DFT results

Zn2SiO4 (Cmmm) was studied in r²SCAN-L, where its conduction-band effective mass equals 0.27 m₀.

Within r²SCAN, HfCuBiS4 (Imma) is found to have a conduction-band effective mass of 0.36 m₀.

Within rVV10, Pb2BaI6 (R-3m) is found to have a conduction-band effective mass of 0.35 m₀.

Within r²SCAN, SnCd2Rb2Te4 (C2/m) (remark: doubtful) is found to have a conduction-band effective mass of 0.36 m₀.

Within r²SCAN+rVV10, SiTiN2O (I4mm) (remark: doubtful) is found to have a conduction-band effective mass of 1.04 m₀.

Within rVV10, W4Se5Te3 (P3m1) is found to have a conduction-band effective mass of 0.49 m₀.

Within r²SCAN, GaInLu4N6 (P2/m) (remark: doubtful) is found to have a conduction-band effective mass of 0.36 m₀.

Mg4Rb2KCsSb4 (I4mm) was studied in r²SCAN, where its conduction-band effective mass equals 0.30 m₀.

Within PBEsol, OsBeSi (I4mm) is found to have a conduction-band effective mass of 0.52 m₀.

Within PBEsol, Pb7Se6Te (R3m) is found to have a conduction-band effective mass of 0.37 m₀.

ZnPb2O2Br2 (C2/m) was studied in LDA, where its conduction-band effective mass equals 0.37 m₀.

Within PBEsol, V2SrBa2O8 (R-3m) is found to have a conduction-band effective mass of 1.83 m₀.